Pt<sub>3</sub>SrO<sub>6</sub> [Cmmm, no. 65]
functional: DFT-PBEsol
density of states within about 0.2 eV of the Fermi level: 0.163 states/eV per atom

Fe<sub>4</sub>NaSb<sub>12</sub> skutterudite
functional: DFT-PBE
largest spin moment on one atom: 0.830 μB
measured: ordered moment 0.6 μB (filled skutterudite, powder, for Fe, 2 K, neutron diffraction)